DFT results

HfPtSSe3 in Pm, No. 6 was studied in HSEsol, where its calculated E_g (direct) equals 1.099 eV. The (0001) surface of corundum-type In2O3 (9.6 Å thick layer) was studied in DFT-LDA, where its calculated E_g (direct) equals 1.486 eV. Experiment gives bulk In2O3 (Ia-3) a band gap of 2.6 eV.